Calculated properties

With harmonic transition-state theory on RPBE//rev-vdW-DF2, we obtain for the reaction AlI* → Al* + I* on Al-terminated θ-CuAl2(001) a log10 of the forward rate constant in s⁻¹ at 200 °C of 11.2, a log10 of the forward rate constant in s⁻¹ at 300 °C of 11.4, a log10 of the forward rate constant in s⁻¹ at 400 °C of 11.5, a log10(k_rev/s⁻¹) at 300 °C, per site at unit coverages of 9.7 and a log10 of the fraction of gas-phase collisions with the surface that lead to reaction at 300 °C of 0.0. With harmonic transition-state theory on r2SCAN+rVV10//rev-vdW-DF2, we obtain for the step in which adsorbed MoBr2 and adsorbed H react to give adsorbed MoBr and adsorbed HBr on Mo(111) (remark: the same calculation in rev-vdW-DF2 missed its lab check on barriers; probably too high; no saddle, and the path may rise further) a lg(kf/s⁻¹) at 200 °C, site-normalised, unit coverages of -13.9, a lg(kf/s⁻¹) at 300 °C, site-normalised, unit coverages of -9.0, a lg(kf/s⁻¹) at 400 °C, site-normalised, unit coverages of -5.5 and a log10(k_rev/s⁻¹) at 300 °C, per site at unit coverages of 13.1. Calculations on the reaction cyclo[C(CH(CH3)2)CH2CH2C(CH3)CHCH]* → cyclo[C(CH(CH3)2)CHCH2C(CH3)CHCH]* + H* on Ru(10-15) with harmonic transition-state theory on rev-vdW-DF2 (remark: this method missed its lab check on barriers) yield a log10 of the forward rate constant in s⁻¹ at 200 °C of 12.1, a log10 of the forward rate constant in s⁻¹ at 300 °C of 12.2, a log10 of the forward rate constant in s⁻¹ at 400 °C of 12.4, a log10(k_rev/s⁻¹) at 300 °C, per site at unit coverages of 6.7 and a log10 of the fraction of gas-phase collisions with the surface that lead to reaction at 300 °C of 0.0. With harmonic transition-state theory on r2SCAN+rVV10//rev-vdW-DF2, we obtain for CH3C(CH2)CH3(ads) → CH3C(CH)CH3(ads) + H(ads) on Al-terminated γ-TiAl(110) (remark: the same calculation in rev-vdW-DF2 missed its lab check on barriers; the slab's lower magnetic state isn't used) a log10 of the forward rate constant in s⁻¹ at 200 °C of 5.0, a log10 of the forward rate constant in s⁻¹ at 300 °C of 6.1, a log10 of the forward rate constant in s⁻¹ at 400 °C of 6.9, a log10(k_rev/s⁻¹) at 300 °C, per site at unit coverages of 3.5 and a log10 of the fraction of gas-phase collisions with the surface that lead to reaction at 300 °C of -5.2. With harmonic transition-state theory on RPBE//rev-vdW-DF2, we obtain for splitting of chemisorbed SiH3I into adsorbed SiH2I and a hydrogen adatom on Si-terminated CoSi2(111) (remark: the saddle is mainly another motion than the bond's breaking; the reactant is unbound in this method, so this means little) a log10 of the forward rate constant in s⁻¹ at 200 °C of 8.7, a log10 of the forward rate constant in s⁻¹ at 300 °C of 9.4 and a log10 of the forward rate constant in s⁻¹ at 400 °C of 9.8. Calculations on the surface reaction CH3CH_ads → CH2CH_ads + H_ads on single-crystal Ir(211) with harmonic transition-state theory on r2SCAN+rVV10//rev-vdW-DF2 (remark: the same calculation in rev-vdW-DF2 missed its lab check on barriers) yield a log10 of the forward rate constant in s⁻¹ at 200 °C of 11.7, a log10 of the forward rate constant in s⁻¹ at 300 °C of 11.8, a log10 of the forward rate constant in s⁻¹ at 400 °C of 11.9 and a log10(k_rev/s⁻¹) at 300 °C, per site at unit coverages of 5.4. Calculations on decomposition of adsorbed Al(CH3)ClF to adsorbed AlClF and adsorbed CH3 on Al/Rh-terminated RhAl(110) with harmonic transition-state theory on rev-vdW-DF2 (remark: this method missed its lab check on barriers) yield a log10 of the forward rate constant in s⁻¹ at 200 °C of 9.2, a log10 of the forward rate constant in s⁻¹ at 300 °C of 9.6, a log10 of the forward rate constant in s⁻¹ at 400 °C of 10.0, a log10(k_rev/s⁻¹) at 300 °C, per site at unit coverages of 10.4 and a log10 of the fraction of gas-phase collisions with the surface that lead to reaction at 300 °C of 0.0. With harmonic transition-state theory on RPBE//rev-vdW-DF2, we obtain for the surface reaction CH3CH(CH2)NC_ads → CH3C(CH2)NC_ads + H_ads on single-crystal Ni(111) a log10 of the forward rate constant in s⁻¹ at 200 °C of 5.1, a log10 of the forward rate constant in s⁻¹ at 300 °C of 6.4, a log10 of the forward rate constant in s⁻¹ at 400 °C of 7.3 and a log10(k_rev/s⁻¹) at 300 °C, per site at unit coverages of 5.8. With harmonic transition-state theory on optB88-vdW//rev-vdW-DF2, we obtain for the reaction SiCl2F* → SiClF* + Cl* on Si-terminated NiSi2(111) (remark: the same calculation in rev-vdW-DF2 missed its lab check on barriers) a log10 of the forward rate constant in s⁻¹ at 200 °C of 3.2, a log10 of the forward rate constant in s⁻¹ at 300 °C of 4.8, a log10 of the forward rate constant in s⁻¹ at 400 °C of 6.0 and a log10(k_rev/s⁻¹) at 300 °C, per site at unit coverages of 5.7. Calculations on the reaction Ti(CH3CH(CH3)O)(CH3C(CH3)O)* → Ti(CH3CH(CH3)O)* + CH3C(CH3)O* on N/Ti-terminated TiN(100) with harmonic transition-state theory on r2SCAN+rVV10//rev-vdW-DF2 (remark: the same calculation in rev-vdW-DF2 missed its lab check on barriers) yield a log10 of the forward rate constant in s⁻¹ at 200 °C of -13.9, a log10 of the forward rate constant in s⁻¹ at 300 °C of -8.7, a log10 of the forward rate constant in s⁻¹ at 400 °C of -5.1 and a log10(k_rev/s⁻¹) at 300 °C, per site at unit coverages of 7.5. Calculations on the reaction TiCl2* → TiCl* + Cl* on Si-terminated C54-TiSi2(111) with harmonic transition-state theory on r2SCAN+rVV10//rev-vdW-DF2 (remark: the same calculation in rev-vdW-DF2 missed its lab check on barriers) yield a log10 of the forward rate constant in s⁻¹ at 200 °C of 7.2, a log10 of the forward rate constant in s⁻¹ at 300 °C of 8.1, a log10 of the forward rate constant in s⁻¹ at 400 °C of 8.8 and a log10(k_rev/s⁻¹) at 300 °C, per site at unit coverages of 9.7. With harmonic transition-state theory on RPBE//rev-vdW-DF2, we obtain for the reaction Ni(Cp)* → Ni* + (Cp)* on Al/Ni-terminated NiAl(110) precovered with 12.8 Al per nm² (simulation cell of 0.94 nm² in the surface plane) (remark: the barrier may be too high, as the path starts above the reactants' lowest state; the saddle is mainly another motion than the bond's breaking) a log10 of the forward rate constant in s⁻¹ at 200 °C of 2.7, a log10 of the forward rate constant in s⁻¹ at 300 °C of 4.6 and a log10 of the forward rate constant in s⁻¹ at 400 °C of 5.9. With harmonic transition-state theory on optB88-vdW//rev-vdW-DF2, we obtain for the reaction AlI2* → AlI* + I* on Cu(111) (remark: the same calculation in rev-vdW-DF2 missed its lab check on barriers; the saddle has no imaginary mode on a rigid slab) a log10 of the forward rate constant in s⁻¹ at 200 °C of 12.5, a log10 of the forward rate constant in s⁻¹ at 300 °C of 12.4, a log10 of the forward rate constant in s⁻¹ at 400 °C of 12.4 and a log10(k_rev/s⁻¹) at 300 °C, per site at unit coverages of 11.6. With harmonic transition-state theory on r2SCAN+rVV10//rev-vdW-DF2, we obtain for the reaction Al(CH3)3* + RuCl2(CO)3* → Al(CH3)3Cl* + RuCl(CO)3* on Al-terminated RuAl(100) (remark: the same calculation in rev-vdW-DF2 missed its lab check on barriers; no saddle, as the path falls straight to the products) a lg(kf/s⁻¹) at 200 °C, site-normalised, unit coverages of 12.5, a lg(kf/s⁻¹) at 300 °C, site-normalised, unit coverages of 12.5 and a lg(kf/s⁻¹) at 400 °C, site-normalised, unit coverages of 12.4. With harmonic transition-state theory on r2SCAN+rVV10//rev-vdW-DF2, we obtain for the dissociation of SiI2* into SiI* and I* on the Si-terminated TiSi(210) surface (lattice parameters b < c < a) (remark: the same calculation in rev-vdW-DF2 missed its lab check on barriers; a bond is so stretched that an adsorbate may be little more than its pieces) a log10 of the forward rate constant in s⁻¹ at 200 °C of 10.8, a log10 of the forward rate constant in s⁻¹ at 300 °C of 11.1 and a log10 of the forward rate constant in s⁻¹ at 400 °C of 11.3. Calculations on CH2C(a) → CH2(a) + C(a), NbSi2(10-12), Si termination with harmonic transition-state theory on optB88-vdW//rev-vdW-DF2 (remark: the same calculation in rev-vdW-DF2 missed its lab check on barriers) yield a log10 of the forward rate constant in s⁻¹ at 200 °C of 1.2, a log10 of the forward rate constant in s⁻¹ at 300 °C of 3.3, a log10 of the forward rate constant in s⁻¹ at 400 °C of 4.7 and a log10(k_rev/s⁻¹) at 300 °C, per site at unit coverages of 5.9. Calculations on the surface reaction CH2CHCHCH2_ads → CH2CHCHCH_ads + H_ads on single-crystal Rh(111) with harmonic transition-state theory on rev-vdW-DF2 (remark: this method missed its lab check on barriers) yield a log10 of the forward rate constant in s⁻¹ at 200 °C of 8.8, a log10 of the forward rate constant in s⁻¹ at 300 °C of 9.5, a log10 of the forward rate constant in s⁻¹ at 400 °C of 9.9, a log10(k_rev/s⁻¹) at 300 °C, per site at unit coverages of 7.7 and a log10 of the fraction of gas-phase collisions with the surface that lead to reaction at 300 °C of 0.0. Calculations on the reaction TaNF4* → TaNF3* + F* on N-terminated ε-TaN(10-11) with harmonic transition-state theory on RPBE//rev-vdW-DF2 yield a log10 of the forward rate constant in s⁻¹ at 200 °C of 10.1, a log10 of the forward rate constant in s⁻¹ at 300 °C of 10.6, a log10 of the forward rate constant in s⁻¹ at 400 °C of 10.9 and a log10(k_rev/s⁻¹) at 300 °C, per site at unit coverages of 1.9. With harmonic transition-state theory on optB88-vdW//rev-vdW-DF2, we obtain for the reaction SiClF2* → SiClF* + F* on Si-terminated TaSi2(10-12) (remark: the same calculation in rev-vdW-DF2 missed its lab check on barriers) a log10 of the forward rate constant in s⁻¹ at 200 °C of 9.6, a log10 of the forward rate constant in s⁻¹ at 300 °C of 10.3 and a log10 of the forward rate constant in s⁻¹ at 400 °C of 10.6. With harmonic transition-state theory on optB88-vdW//rev-vdW-DF2, we obtain for the elementary step CH3CCHCCH2* → CH2CCHCCH2* + H* on the Si-terminated (011) surface of PtSi (axes b < a < c) (remark: the same calculation in rev-vdW-DF2 missed its lab check on barriers) a log10 of the forward rate constant in s⁻¹ at 200 °C of -3.4, a log10 of the forward rate constant in s⁻¹ at 300 °C of -0.6, a log10 of the forward rate constant in s⁻¹ at 400 °C of 1.4 and a log10(k_rev/s⁻¹) at 300 °C, per site at unit coverages of 4.3. With harmonic transition-state theory on optB88-vdW//rev-vdW-DF2, we obtain for the reaction AlH(CH3)2I* + ScI2* → AlH(CH3)I* + Sc(CH3)I2* on Al/Sc-terminated Al3Sc(111) (remark: the same calculation in rev-vdW-DF2 missed its lab check on barriers; close to its periodic image, so may depend on the cell's size; only an estimate, as no saddle converged) a lg(kf/s⁻¹) at 200 °C, site-normalised, unit coverages of 10.9, a lg(kf/s⁻¹) at 300 °C, site-normalised, unit coverages of 11.2, a lg(kf/s⁻¹) at 400 °C, site-normalised, unit coverages of 11.5 and a log10(k_rev/s⁻¹) at 300 °C, per site at unit coverages of 9.2. Calculations on the Langmuir–Hinshelwood reaction between Mo(NH)Cl4* and H* giving Mo(NH)Cl3* and HCl* on Mo/N-terminated beta-Mo2N(001) with harmonic transition-state theory on rev-vdW-DF2 (remark: this method missed its lab check on barriers; close to its periodic image, so may depend on the cell's size; only an estimate, as no saddle converged) yield a lg(kf/s⁻¹) at 200 °C, site-normalised, unit coverages of -18.5, a lg(kf/s⁻¹) at 300 °C, site-normalised, unit coverages of -12.6 and a lg(kf/s⁻¹) at 400 °C, site-normalised, unit coverages of -8.5. With harmonic transition-state theory on rev-vdW-DF2, we obtain for the reaction CH3CHCHC* → CH2CHCHC* + H* on W(110) (remark: this method missed its lab check on barriers) a log10 of the forward rate constant in s⁻¹ at 200 °C of 9.0, a log10 of the forward rate constant in s⁻¹ at 300 °C of 9.7, a log10 of the forward rate constant in s⁻¹ at 400 °C of 10.1 and a log10(k_rev/s⁻¹) at 300 °C, per site at unit coverages of 3.1. With harmonic transition-state theory on optB88-vdW//rev-vdW-DF2, we obtain for the reaction MoO(OH)* → MoO* + OH* on Si-terminated Mo5Si3(110) (remark: the same calculation in rev-vdW-DF2 missed its lab check on barriers; only an estimate, as no saddle converged) a log10 of the forward rate constant in s⁻¹ at 200 °C of 7.9, a log10 of the forward rate constant in s⁻¹ at 300 °C of 8.7, a log10 of the forward rate constant in s⁻¹ at 400 °C of 9.3 and a log10(k_rev/s⁻¹) at 300 °C, per site at unit coverages of 11.0.